First-principles data

- CdZnSeTe (space group R3m), +1.5% uniaxial strain along [1-100], other dimensions held: PBEsol mean nearest-neighbour (NN) spacing 2.547 angstrom, minimum distance from Cd to its nearest neighbors 2.652 angstrom, longest center-to-vertex distance in the Cd coordination polyhedron 2.814 angstrom
- ordered Mg0.5Zn0.5O (space group P-4m2), +2.4% biaxial strain in the (001) plane, other dimensions held: MACE-MPA-0 (machine-learned potential) E(ε) − E(0) 10.82 meV/atom, mean in-plane stress (negative in compression) 5.514 GPa
- W2PtAl5 (space group P4/mmm): MACE-MPA-0 (machine-learned potential) bulk modulus 185 GPa
- SrCdSn2O6 (space group R3): PBEsol mass density 6.397 g/cc, mean nearest-neighbour (NN) spacing 2.120 angstrom, lattice parameter a 5.556 angstrom, unit-cell edge length c 15.54 angstrom, average distance from the Sr site to its 6 nearest neighbors 2.501 angstrom
- ordered Hf0.75Zr0.25O2 (space group Amm2), +1.6% biaxial strain in the (001) plane: PBE lattice parameter a 3.655 angstrom, cell length b 7.308 angstrom, unit-cell edge length c 10.42 angstrom, mass density 9.003 g/cc, mean nearest-neighbour (NN) spacing 2.082 angstrom, minimum distance from O to its nearest neighbors 2.077 angstrom
- γ-TiCu, at 6 GPa: PBEsol lattice parameter a 3.037 angstrom, unit-cell edge length c 5.774 angstrom, mass density 6.949 g/cc, mean nearest-neighbour (NN) spacing 2.534 angstrom, minimum distance from Ti to its nearest neighbors 2.573 angstrom, longest center-to-vertex distance in the Ti coordination polyhedron 3.087 angstrom; vs measured: TiCu (amorphous) at ambient pressure: density = 6.25 g/cm³; TiCu (TiCu type (B11), P4/nmm) at ambient pressure: a = 3.11 Å (Ti-rich side)
- YLuSi2O7 (space group C2), +1% uniaxial strain along [001]: PBEsol calculated Eg (direct) 4.858 eV
- SrHfBi2Sb2 (space group Aem2), +3% biaxial strain in the (100) plane: PBEsol D(E) averaged from about 0.4 eV below to about 0.4 eV above EF 0.564 states/eV per atom, mean in-plane stress (negative in compression) 2.822 GPa
- InCl (space group Cmcm), +1.2% uniaxial strain along [010]: PBEsol (remark: doubtful) ε∞ (isotropic average) 7.210, long-wavelength refractive index n∞ averaged over polarisation directions 2.685
- YSc6InN8 (space group C2/m), +3% biaxial strain in the (001) plane: PBEsol reciprocal of the direction-averaged inverse hole effective mass 0.377 mₑ, E(ε) − E(0) 25.09 meV/atom, mean in-plane stress (negative in compression) 10.87 GPa
- Ag3Cu3In2 (space group Pmm2): PET-OMat-S (machine-learned potential) formation energy per atom 0.0 eV/atom
- Ba2CaWS6 (space group I4/m), +1% biaxial strain in the (100) plane: PBEsol (remark: doubtful: the gap is so narrow that the bands may be inverted) reciprocal of the direction-averaged inverse hole effective mass 0.336 mₑ